Computed values

La2AsSe [P4/mmm]; GGA-PBEsol; V/N 27.8 A^3/atom
monoclinic VTe₂ [No. 12]; rVV10; V/N 25.7 A^3/atom